First-principles data

HSE06 on r²SCAN geometries predicts that an O atom (bonded to 3 In and 1 Zn; to 2 In and 1 Zn without the defect; 2.45 Å from the defect) at interstitial H (charge -1; as H on metal; nearest metals In at 1.9 Å, In at 2.0 Å, Zn at 3.1 Å, Zn at 3.2 Å and In at 3.3 Å) in a-In–Ga–Zn–O with cation ratio In:Ga:Zn = 2:1:2 (remark: such values missed their lab check; a learned potential made the glass; the structure isn't a minimum in HSE06; usually not the lowest form at this charge) has a ¹⁷O QCC (C_Q) of 2.41 MHz.

HSE06 on r²SCAN geometries gives an O atom (bonded to 2 In and 1 Zn at 2.00 to 2.20 Å) in a-InGaZnO4 cooled at a rate of 3 × 10¹² K/s (pristine, quenched model 4) (remark: such values missed their lab check; a learned potential made the glass) a ¹⁷O QCC (C_Q) of 6.19 MHz.